DFT results

When wurtzite Al0.75Sc0.25N with Mg on 2.08% of the cation sites and Zr on 2.08% of the cation sites (stress-free, one quasi-random Al34Sc12ZrMgN48 cell) is calculated with r²SCAN+rVV10, the piezoelectrically stiffened longitudinal sound velocity along the c axis is 9.19 km/s.

We ran DFT (r2SCAN) on In-substituted wurtzite AlN (8.33% cation-site substitution) ((0001) film, biaxial strain ε = -1%, one quasi-random cation arrangement in an Al44In4N48 cell) (remark: not checked against measurements) and found that its piezoelectrically stiffened longitudinal sound velocity along the c axis is 10.50 km/s.